DFT results

The (010) surface of Sc3Hf2ZrN6 in C2/m (14.3 Å film) was studied in r2SCAN, where its near-Fermi-level density of states (DOS, window half-width ≈ 0.2 eV) equals 0.354 states/eV per atom.